Crystal & Space group & Theory & Remark & Result \\
\hline
Mn$_2$IrB$_5$ & No. 164 & DFT (r2SCAN) & - & maximum magnetic moment on an individual atom 0.73 μ_B; saturation magnetisation μ_0M_s 0.00 T; spin polarization ratio at the Fermi energy (absolute value) 0.00 %; energy of the lowest non-ferromagnetic order relative to the ferromagnetic state -11 meV per magnetic atom \\
CaMn(BO$_3$)$_2$ & No. 148 & r2SCAN+rVV10 & - & maximum magnetic moment on an individual atom 2.53 μ_B; saturation magnetisation μ_0M_s 0.00 T; energy of the lowest non-ferromagnetic order relative to the ferromagnetic state -1 meV per magnetic atom \\
YCu2O4 & C2/c & r2SCAN+U & - & maximum magnetic moment on an individual atom 0.64 μ_B; saturation magnetisation μ_0M_s 0.00 T; energy of the lowest non-ferromagnetic order relative to the ferromagnetic state -2 meV per magnetic atom \\
Cr$_2$B$_9$P$_{13}$ & No. 38 & DFT (r2SCAN) & - & maximum magnetic moment on an individual atom 1.88 μ_B; saturation magnetisation μ_0M_s 0.00 T; energy of the lowest non-ferromagnetic order relative to the ferromagnetic state -79 meV per magnetic atom \\
GdCu$_8$Cd$_3$GaGe$_3$Te$_4$Se$_{12}$ & No. 8 & r2SCANh & - & maximum magnetic moment on an individual atom 7.02 μ_B; saturation magnetisation μ_0M_s 0.10 T \\
Cr4ReB3 & I4/mcm & DFT (r2SCAN) & - & maximum magnetic moment on an individual atom 1.50 μ_B; saturation magnetisation μ_0M_s 0.00 T; spin polarization ratio at the Fermi energy (absolute value) 0.00 %; energy of the lowest non-ferromagnetic order relative to the ferromagnetic state -61 meV per magnetic atom \\
Cs$_2$Br & No. 136 & DFT (r2SCAN) & - & maximum magnetic moment on an individual atom 0.03 μ_B; saturation magnetisation μ_0M_s 0.04 T; spin polarization ratio at the Fermi energy (absolute value) 35 % \\
Al7TiV7BO28 & P1 & hybrid DFT (HSE06) & the magnetic order is undecided & maximum magnetic moment on an individual atom 1.46 μ_B; saturation magnetisation μ_0M_s 0.17 T; energy of the lowest non-ferromagnetic order relative to the ferromagnetic state 0.0 meV per magnetic atom \\
Ba$_2$Ce$_4$Ru$_{11}$ & No. 164 & DFT (r2SCAN) & the magnetic order is undecided & maximum magnetic moment on an individual atom 0.26 μ_B; saturation magnetisation μ_0M_s 0.02 T; spin polarization ratio at the Fermi energy (absolute value) 12 %; energy of the lowest non-ferromagnetic order relative to the ferromagnetic state 0.0 meV per magnetic atom \\
Sr$_3$Y$_8$CrF$_{32}$ & No. 8 & r2SCAN0 & the magnetic order is undecided & maximum magnetic moment on an individual atom 3.11 μ_B \\
Sr$_7$Cu$_{16}$MgO$_{24}$ & No. 1 & r2SCAN+U & - & maximum magnetic moment on an individual atom 0.60 μ_B; saturation magnetisation μ_0M_s 0.00 T; energy of the lowest non-ferromagnetic order relative to the ferromagnetic state -152 meV per magnetic atom \\
HgNb6S14 & P1 & r2SCAN+rVV10 & the magnetic order is undecided & maximum magnetic moment on an individual atom 0.07 μ_B; saturation magnetisation μ_0M_s 0.00 T; energy of the lowest non-ferromagnetic order relative to the ferromagnetic state 0.0 meV per magnetic atom \\